Calculated properties

compound, symmetry, system, method, remark, result
InTe (indium monotelluride), No. 160, "free-standing 2D crystal, 1-layer slab", vdW-DF-cx, -, orientationally averaged effective hole mass (harmonic average) 2.841 m_0
Zr3Si3N8, No. 166, -, revPBE, -, orientationally averaged effective hole mass (harmonic average) 0.640 m_0
Ga2TeSe, No. 186, "free-standing 2D crystal, 2 layers thick", PBE+D3(BJ), -, orientationally averaged effective hole mass (harmonic average) 0.214 m_0
I-copper tungsten sulfide, -, "free-standing 2D crystal, 2 layers thick", PBE+D3(BJ), -, orientationally averaged effective hole mass (harmonic average) 0.756 m_0
CsRbSb4S8, No. 1, -, PBE, -, orientationally averaged effective hole mass (harmonic average) 1.461 m_0; mixing enthalpy with respect to P-1 CsSb2S4 and P-1 RbSb2S4 1.206 meV/atom
SnSi3O8, No. 71, -, PBEsol, -, orientationally averaged effective hole mass (harmonic average) 1.325 m_0; mixing enthalpy with respect to P42/mnm SnO2 and P42/mnm SiO2 110.3 meV/atom
In4AlGaP3As3, No. 8, -, LDA, doubtful: the gap is so narrow that the bands may be inverted, orientationally averaged effective hole mass (harmonic average) 0.088 m_0
SnGeSiN4, P21/m, -, LDA, -, orientationally averaged effective hole mass (harmonic average) 1.658 m_0; Hill-averaged shear modulus GH 61.47 GPa; E_VRH 166.2 GPa; Poisson's ratio νH in the Hill approximation 0.351; empirically predicted hardness HV 9.283 GPa
InGaS2, No. 160, -, PBE+D3, -, orientationally averaged effective hole mass (harmonic average) 0.295 m_0
TaV2NbO10, No. 38, -, WC, doubtful, orientationally averaged effective hole mass (harmonic average) 1.628 m_0
SnGe4STe4, No. 8, -, PBE, -, orientationally averaged effective hole mass (harmonic average) 0.156 m_0
Ga2TeS2, No. 1, -, LDA, -, orientationally averaged effective hole mass (harmonic average) 0.916 m_0